First-principles data

We ran r2SCAN on Si5As2 (space group C2/m, #12) and found that its energy of formation is -0.04 eV/atom. When Ta2VN5 (space group Cmcm) is calculated with r2SCAN, the shear modulus is 87 GPa and the Young's modulus is 231 GPa.